DFT results

formula & space group & system & functional & remark & E$_f$ [eV/atom] \\
\hline
Au$_2$MnGeSe$_4$ & I-42m & - & HSE06 & - & -0.3 \\
In$_2$Ga$_2$BAs$_5$ & R3m & - & PET-OMAD-S (machine-learned potential) & - & 0.0 \\
Cu$_2$CaGeS$_2$Te$_2$ & P1 & - & r2SCAN & - & -0.7 \\
ReWSe$_4$ & P-3m1 & - & OFR2 & doubtful: it includes the strain energy of another functional's geometry & -0.4 \\
NbMoN2 & P-3m1 & - & PET-OMat-S (machine-learned potential) & - & -0.7 \\
Sn3Si & Imm2 & - & SevenNet-l3i5+D3(BJ) (machine-learned potential) & - & 0.1 \\
Be$_3$Hg$_2$S$_3$Te$_2$ & I-4m2 & - & MS2 & doubtful: it includes the strain energy of another functional's geometry & -0.5 \\
CrNi2Ga & P4/mmm & - & r2SCAN & - & -0.2 \\
Sc$_2$MnNi & P4/mmm & - & revTPSS & doubtful: it includes the strain energy of another functional's geometry & -0.1 \\
Cu$_2$B$_2$SSe$_3$ & P1 & - & PBEsol & doubtful: it relaxed to a cell whose proportions differ from the given one's by over 8% & -0.2 \\
CsTl$_2$TaSe$_4$ & I-42m & - & optB88-vdW & - & -0.9 \\
Zn$_5$Te$_2$SSe$_2$ & P1 & P1 order with 61% unlike pairs & PBEsol & - & -0.6 \\
Na$_4$TaNb$_3$N$_8$ & P-4 & - & PBEsol & - & -0.9 \\
LaTaN$_2$O & Fmmm & - & mBEEF & doubtful: it includes the strain energy of another functional's geometry & -2.1 \\
Re3Pt12Cu & P4/mmm & - & MS-PBEl & doubtful: it includes the strain energy of another functional's geometry & 0.0 \\
Nb$_2$Mn$_3$Co & R-3m & - & SevenNet-0 (machine-learned potential) & - & -0.2 \\
WV$_2$S$_6$ & C2/m & - & r2SCAN+rVV10 & - & -1.0 \\
W$_2$CoAl$_3$ & R-3m & - & LDA & doubtful: it includes the strain energy of another functional's geometry & -0.3 \\
Ba$_4$IrS$_6$ & R-3c & - & r2SCAN & - & -1.8 \\
Lu3AlO6 & Cmc21 & - & MS0 & doubtful: it includes the strain energy of another functional's geometry & -3.6 \\
NbMnGa & I4mm & - & MACE-MPA-0 (machine-learned potential) & - & -0.2 \\
Ir$_7$In & Fm-3m & - & HSE06 & - & 0.0 \\
Ca$_4$MgIn$_3$ & R-3m & - & LDA & doubtful: it includes the strain energy of another functional's geometry & -0.5 \\
HfBi$_2$Sb & Cmc2$_1$ & - & PBEsol & - & -0.2 \\
Nb$_4$Al$_3$Mo$_2$ & P-3m1 & - & r2SCAN & - & -0.1 \\
TaNbZn6 & P4/mmm & - & r2SCAN+rVV10 & - & -0.2 \\
Au$_2$SbSe & R-3m & - & RPA@r2SCAN & - & 0.0 \\
Cu2CrS4 & I-42m & - & rev-vdW-DF2 & - & -0.5 \\
Co$_4$Ni$_5$ & I4/mmm & - & SOGGA & doubtful: it includes the strain energy of another functional's geometry & 0.0 \\
Cs$_2$AgAuS$_2$ & P-6m2 & - & r2SCAN & - & -0.8 \\
Sc$_2$AuTl & P4/mmm & - & HSE06 & - & -0.6 \\
UGa & Cmmm & started as Cmmm & PBEsol & doubtful & 0.1 \\